Formula, Case, Functional, Remark, Result
4-layer stack of WSi2N4 in AbBcBbA BcCaCcB CaAbAaC BcCaCcB stacking, "sites lettered from the bottom, anions in capitals", DFT (LDA), not checked against measurements, spacing between the facing atomic planes of layers 1 and 2 (from the bottom) 3.000 Å; spacing between the facing atomic planes of layers 2 and 3 (from the bottom) 2.998 Å; spacing between the facing atomic planes of layers 3 and 4 (from the bottom) 3.000 Å
4-layer GaS stack with AbbA BaaB AccA CaaC stacking, "sites lettered from the bottom, anions in capitals", optB86b-vdW, not checked against measurements, spacing between the facing atomic planes of layers 1 and 2 (from the bottom) 3.157 Å; spacing between the facing atomic planes of layers 2 and 3 (from the bottom) 3.118 Å; spacing between the facing atomic planes of layers 3 and 4 (from the bottom) 3.157 Å
WSe2 multilayer of 6 layers in AbA CaC AbA CaC AbA BcB order, "sites lettered from the bottom, anions in capitals", DFT (LDA), not checked against measurements, spacing between the facing atomic planes of layers 1 and 2 (from the bottom) 3.079 Å; spacing between the facing atomic planes of layers 2 and 3 (from the bottom) 3.086 Å; spacing between the facing atomic planes of layers 3 and 4 (from the bottom) 3.088 Å; spacing between the facing atomic planes of layers 4 and 5 (from the bottom) 3.087 Å; spacing between the facing atomic planes of layers 5 and 6 (from the bottom) 3.077 Å
4-layer stack of MoSi2N4 in AbBcBbA CaAbAaC AbBcBbA BcCaCcB stacking, "sites lettered from the bottom, anions in capitals", optB86b-vdW, not checked against measurements, spacing between the facing atomic planes of layers 1 and 2 (from the bottom) 2.985 Å; spacing between the facing atomic planes of layers 2 and 3 (from the bottom) 2.984 Å; spacing between the facing atomic planes of layers 3 and 4 (from the bottom) 2.986 Å
6L WS2 with layer sequence AbA–BcB–AbA–CaC–BcB–CaC (bottom to top), "sites lettered from the bottom, anions in capitals", rev-vdW-DF2, not checked against measurements, spacing between the facing atomic planes of layers 1 and 2 (from the bottom) 3.051 Å; spacing between the facing atomic planes of layers 2 and 3 (from the bottom) 3.051 Å; spacing between the facing atomic planes of layers 3 and 4 (from the bottom) 3.051 Å; spacing between the facing atomic planes of layers 4 and 5 (from the bottom) 3.051 Å; spacing between the facing atomic planes of layers 5 and 6 (from the bottom) 3.052 Å
5-layer stack of MoSe2 in AbA BcB CaC AbA CaC stacking, "sites lettered from the bottom, anions in capitals", optB86b-vdW, not checked against measurements; sensitive to the choice of valence shells, spacing between the facing atomic planes of layers 1 and 2 (from the bottom) 3.167 Å; spacing between the facing atomic planes of layers 2 and 3 (from the bottom) 3.168 Å; spacing between the facing atomic planes of layers 3 and 4 (from the bottom) 3.167 Å; spacing between the facing atomic planes of layers 4 and 5 (from the bottom) 3.166 Å